Calculated properties

a-Al₂O₃ (7.2 OH/nm²), band of the bend of OH bonded to two Al (the 5th highest in wavenumber of 6 such; one mode per cell), slab model with a cell area of 1.1 nm² | DFT (PBEsol) (remark: not checked against measurements; one small patch, and a learned potential made the glass) | integrated IR absorption intensity per cell, polarised along the surface normal 0.4 km/mol
low-cristobalite SiO₂(101) (single-silanol coverage: 4.9 nm⁻²), band of the antisymmetric deformation of CH3 bonded to Ga (4 modes per cell) at the reacting site after the step O-H* + GaMe3 → O-GaMe2* + CH4, slab model with a cell area of 1.6 nm² | DFT (PBEsol) (remark: not checked against measurements; the product may have lower forms) | integrated IR absorption intensity per cell, polarised along the surface normal 4.7 km/mol
Si(001)-2×1 with all other surface sites capped by H, band of the antisymmetric Si-H stretch of SiH3 bonded to Si (2 modes per cell) at the reacting site after the step Si2H6(g) → Si2H5* + H* (at the two atoms of one dimer (bare Si and bare Si)), slab model with a cell area of 2.4 nm² | rev-vdW-DF2 (remark: not checked against measurements; the product may have lower forms) | integrated IR absorption intensity per cell, polarised along the surface normal 63 km/mol
(0001)-oriented β-Si₃N₄ with 6.0 NH₂ and 6.0 NH surface species per nm², band of the twist of NH2 bonded to two Si (mixed with the Mo-N stretch of N bonded to Mo and Si; the higher in wavenumber of 2 such; one mode per cell) at the reacting site after the step N-MoF5* + N2H4 → N-MoF4(NHNH2)* + HF (earlier: MoF6 binds at N-H and loses F as HF; one surface proton had also moved), slab model with a cell area of 1.5 nm² | rev-vdW-DF2 (remark: not checked against measurements; the product may have lower forms) | integrated IR absorption intensity per cell, polarised along the surface normal 18 km/mol
hydroxylated (-111)-oriented monoclinic ZrO₂ surface with 4.5 × 10¹⁴ bridging OH/cm², band of the O-H stretch of weakly hydrogen-bonded OH bonded to two Zr (one mode per cell) at the reacting site after the step O-H* + MoO2Cl2 → O-MoO2Cl* + HCl, slab model with a cell area of 1.3 nm² | r²SCAN+rVV10 (remark: not checked against measurements; the product may have lower forms) | integrated IR absorption intensity per cell, polarised along the surface normal 18 km/mol